{"formula": "barium arsenide (Ba5As4)", "sg": "Cmce", "xc": "r2SCAN and r2SCAN+rVV10", "frequency of the highest polar LO mode [cm-1]": 167}
{"formula": "cadmium zinc telluride (CdZn3Te4)", "sg": "P-43m", "xc": "r2SCAN and r2SCAN+rVV10", "frequency of the highest polar LO mode [cm-1]": 198}
{"formula": "potassium tetrafluoromanganate(III)", "sg": "P21/c", "xc": "r2SCAN+U and HSE06", "frequency of the highest polar LO mode [cm-1]": 712}
{"formula": "BaNbSbO6", "sg": "P-31c", "xc": "DFT (r2SCAN)", "frequency of the highest polar LO mode [cm-1]": 701}
{"formula": "Na3In(PO4)2", "sg": "C2/m", "xc": "DFT (r2SCAN)", "frequency of the highest polar LO mode [cm-1]": 1196}
{"formula": "jokokuite (MnSO4·5H2O)", "xc": "r2SCAN+U+rVV10 and HSE06", "frequency of the highest polar LO mode [cm-1]": 3713}
{"formula": "NaIO2F2", "sg": "Cmcm", "xc": "DFT (r2SCAN)", "frequency of the highest polar LO mode [cm-1]": 884}
{"formula": "calcium indium niobium oxide (Ca2InNbO6)", "sg": "P21/c", "xc": "DFT (r2SCAN)", "frequency of the highest polar LO mode [cm-1]": 736}
{"formula": "barium terbium palladium oxide (BaTb2PdO5)", "sg": "P4/mbm", "xc": "DFT (r2SCAN)", "frequency of the highest polar LO mode [cm-1]": 707}
{"formula": "As2Se3", "sg": "Pnma", "xc": "r2SCAN and r2SCAN+rVV10", "frequency of the highest polar LO mode [cm-1]": 281}
{"formula": "VMoO5", "sg": "Cm", "xc": "r2SCAN+U+rVV10 and HSE06", "frequency of the highest polar LO mode [cm-1]": 1069}
{"formula": "pyrophanite (MnTiO3)", "sg": "R-3", "xc": "PBEsol+U", "frequency of the highest polar LO mode [cm-1]": 730}
{"formula": "neodymium beryllium chromium sulfide (Nd3BeCrS7)", "sg": "P63", "xc": "r2SCAN and HSE06", "frequency of the highest polar LO mode [cm-1]": 547}
{"formula": "BiMg2O2(PO4)", "sg": "Cmcm", "xc": "DFT (r2SCAN)", "frequency of the highest polar LO mode [cm-1]": 1158}
{"formula": "CaMg3Si4O12", "sg": "C2", "xc": "DFT (r2SCAN)", "frequency of the highest polar LO mode [cm-1]": 1125}
{"formula": "strontium calcium hafnium oxide (SrCaHf2O6)", "sg": "Pmc21", "xc": "DFT (r2SCAN)", "frequency of the highest polar LO mode [cm-1]": 778}
{"formula": "double perovskite Ca2AlNbO6", "xc": "DFT (r2SCAN)", "frequency of the highest polar LO mode [cm-1]": 798}
{"formula": "magnesium cobalt oxide (Mg3Co2O7)", "sg": "Cmc21", "xc": "r2SCAN+U and HSE06", "frequency of the highest polar LO mode [cm-1]": 725}
{"formula": "ZnAl2GeN4", "sg": "I-42m", "xc": "DFT (r2SCAN)", "frequency of the highest polar LO mode [cm-1]": 858}
{"formula": "barium strontium yttrium oxide (BaSr2Y6O12)", "sg": "P-6", "xc": "DFT (r2SCAN)", "frequency of the highest polar LO mode [cm-1]": 614}
{"formula": "barium lanthanum indium sulfide (Ba2LaInS5)", "sg": "Cmc21", "xc": "r2SCAN and r2SCAN+rVV10", "frequency of the highest polar LO mode [cm-1]": 351}
{"formula": "HoWB4", "sg": "Pbam", "xc": "DFT (r2SCAN)", "frequency of the highest polar LO mode [cm-1]": 853}
{"formula": "alpha-ZnP2", "sg": "P43212", "xc": "DFT (r2SCAN)", "frequency of the highest polar LO mode [cm-1]": 481}
{"formula": "Sr2NiTeO6", "sg": "I4/m", "xc": "r2SCAN+U and HSE06", "frequency of the highest polar LO mode [cm-1]": 754}